DFT results

With optB86b-vdW, we obtain for a sheet of Bi4SSe3Te2 [C2/m] (1 layer) a VBM depth below vacuum of 5.7 eV.